At the rev-vdW-DF2 level, trigonal CTe2 (space group P-3m1, trigonal) (remark: doubtful: it includes the strain energy of another functional's geometry) shows an energy relative to the Ibam structure of 177.0 meV/atom.